DFT results

NaTbGeO4 (Pnma)
functional: r²SCAN
energy spacing of the two uppermost valence bands: 0.00 eV

RbTb(SeO4)2 (#147)
functional: r²SCAN
energy spacing of the two uppermost valence bands: 0.00 eV

YP5O14 (yttrium pentaphosphate) (#1)
functional: r²SCAN
energy spacing of the two uppermost valence bands: 0.02 eV

C6H6CuN5 (#59)
functional: r2SCAN+rVV10
energy spacing of the two uppermost valence bands: 0.00 eV